DFT results

DFT-HSE06 predicts that a neutral Ti vacancy in Ti₃ZnN (No. 194) (30-atom cell) has a density of states within about 0.4 eV of the Fermi level of 0.392 states/eV per atom.
r²SCAN+SOC predicts that Pd₂B (No. 58) has a density of states within about 0.4 eV of the Fermi level of 0.255 states/eV per atom.
r²SCAN+SOC gives Cl on the Se site in Sc₂Se (No. 194) (1 in 8) a density of states within about 0.4 eV of the Fermi level of 1.256 states/eV per atom.
v2-sregTM gives Hg on the Al site (next to 10 Al) in LaMnAl₁₁ (No. 2) (1 in 22) a density of states within about 0.4 eV of the Fermi level of 0.463 states/eV per atom.
DFT-r2SCAN predicts that Ru on the Fe site in YFe₂Ge₂ (No. 139) (1 in 10) has a density of states within about 0.4 eV of the Fermi level of 0.682 states/eV per atom, a spin polarisation near the Fermi level of -32.10 %, a net spin moment of the cell of 19.79 μB and a largest spin moment on one atom of 2.367 μB.
DFT-r2SCAN predicts that a neutral Hf vacancy (9-fold site) in Hf2TaMoSi2 (Pmn21) (24-atom cell) has a density of states within about 0.4 eV of the Fermi level of 0.440 states/eV per atom.
HSEsol predicts that Sr substituting for Ca (12-fold site) in Ca3Cu (P4/mmm) (1 in 24) has a density of states within about 0.4 eV of the Fermi level of 0.754 states/eV per atom.
r²SCAN+rVV10 predicts that Co on the Mo site in WC-type MoC (1 in 18) has a density of states within about 0.4 eV of the Fermi level of 0.266 states/eV per atom.